Computed values

crystal; system; method; remark; result
asymmetric 51.7° grain boundary (6 -8 5)/(2 0 -1) (Σ25) in fluorite CoSi2; -; DFT-r2SCAN; "not checked against measurements; may depend on the cell's size"; grain boundary energy 1.31 J/m2
Σ9 (114)[1-10] symmetric tilt grain boundary in CsCl-type NiAl; -; DFT-r2SCAN; not checked against measurements; "grain boundary energy 1.108 J/m2; area-normalised excess volume 0.34 Å"
Σ9 (114)[1-10] STGB in fcc Al; -; RPBE; the same calculation in r2SCAN missed its lab check; grain boundary energy 0.389 J/m2
Σ43 (335)[1-10] symmetric tilt grain boundary in fluorite NiSi2; -; RPBE; not checked against measurements; grain boundary energy 0.762 J/m2
the Σ33 (554)[1-10] symmetric tilt grain boundary in fcc Cu; -; DFT-PBEsol; "the same calculation in r2SCAN missed its lab check; may depend on the cell's size"; grain boundary energy 0.583 J/m2
the Σ53 (6-41)[11-2] symmetric tilt grain boundary in bcc W; -; RPBE; the same calculation in r2SCAN missed its lab check; grain boundary energy 2.558 J/m2
Σ13 (320)[001] symmetric tilt grain boundary in diamond-cubic Si; -; DFT-PBEsol; not checked against measurements; grain boundary energy 0.550 J/m2
the Σ41 (910)[001] symmetric tilt grain boundary in fcc Ir; -; RPBE; the same calculation in r2SCAN missed its lab check; grain boundary energy 1.668 J/m2
Σ7 (321)[-111] symmetric tilt grain boundary in bcc Mo; -; RPBE; the same calculation in r2SCAN missed its lab check; grain boundary energy 1.777 J/m2
Σ5 (430)/(100)[001] asymmetric tilt grain boundary in bcc Nb; -; DFT-PBEsol; "the same calculation in r2SCAN missed its lab check; may depend on the cell's size"; grain boundary energy 1.340 J/m2
(11-21)[1-100] symmetric tilt grain boundary in AlB2-type TiB2; -; DFT-PBEsol; not checked against measurements; grain boundary energy 2.759 J/m2
symmetric [010] tilt grain boundary on the (301) plane in rutile SnO2; -; DFT-PBEsol; not checked against measurements; grain boundary energy 0.314 J/m2
the Σ7 (321)[-111] symmetric tilt grain boundary in bcc Ta; -; DFT-PBEsol; the same calculation in r2SCAN missed its lab check; grain boundary energy 1.263 J/m2
(21-33) twin boundary of TaN in its WC-type structure; -; DFT-PBEsol; "not checked against measurements; a lower structure may exist"; grain boundary energy 3.261 J/m2
Σ25 (430)[001] symmetric tilt grain boundary in diamond-cubic Ge; -; DFT-r2SCAN; "not checked against measurements; may depend on the cell's size"; "grain boundary energy 0.546 J/m2; excess volume normalized by grain boundary area 0.03 Å"
Σ25 (430)[001] symmetric tilt grain boundary in CsCl-type RhAl; -; DFT-PBEsol; "not checked against measurements; may depend on the cell's size"; grain boundary energy 1.453 J/m2
asymmetric 96° grain boundary (1 -13 4)/(-1 5 5) in C49 ZrSi2; -; RPBE; not checked against measurements; grain boundary energy 0.9 J/m2
(031) twin boundary in monoclinic HfO2; -; DFT-HSE06; not checked against measurements; grain boundary energy 1.626 J/m2
Σ41 (910)[001] symmetric tilt grain boundary in fcc Rh; -; DFT-r2SCAN; this method missed its lab check; "grain boundary energy 1.467 J/m2; area-normalised excess volume 0.24 Å"
(10-12)[1-210] STGB in hcp Ru; -; DFT-r2SCAN; this method missed its lab check; "grain boundary energy 0.970 J/m2; excess volume normalized by grain boundary area 0.08 Å"
the Σ9 (111)/(-1-15)[1-10] asymmetric tilt grain boundary in CsCl-type IrAl; -; DFT-r2SCAN; not checked against measurements; "grain boundary energy 1.6 J/m2; area-normalised excess volume 0.51 Å"
Σ17 [1-10] symmetric tilt grain boundary on the (223) plane of diamond-type C; -; DFT-r2SCAN; "not checked against measurements; a lower structure may exist"; "grain boundary energy 2.607 J/m2; excess volume normalized by grain boundary area 0.26 Å"
Σ5 (001) twist grain boundary in L12 Al3Sc; -; DFT-r2SCAN; not checked against measurements; "grain boundary energy 0.87 J/m2; area-normalised excess volume 0.35 Å"
the Σ19 (532)[-111] symmetric tilt grain boundary in CsCl-type RuAl; -; DFT-PBEsol; "not checked against measurements; may depend on the cell's size"; grain boundary energy 1.447 J/m2
Σ25 (430)[001] symmetric tilt grain boundary in rock-salt ZrN; -; DFT-PBEsol; "not checked against measurements; may depend on the cell's size"; grain boundary energy 1.928 J/m2
(30-31) twin grain boundary in WC-structured WC; -; DFT-PBEsol; not checked against measurements; grain boundary energy 3.314 J/m2
(101) twin boundary in C54-structured TiSi2; with a the shortest axis and c the longest; DFT-PBEsol; not checked against measurements; grain boundary energy 0.294 J/m2
Σ51 (117)[1-10] symmetric tilt grain boundary in rock-salt HfN; -; DFT-PBEsol; "not checked against measurements; may depend on the cell's size"; grain boundary energy 2.342 J/m2
(11-24)[1-100] STGB in hcp Ti; -; DFT-PBEsol; "the same calculation in r2SCAN missed its lab check; may depend on the cell's size; the boundary is a wide layer"; grain boundary energy 0.410 J/m2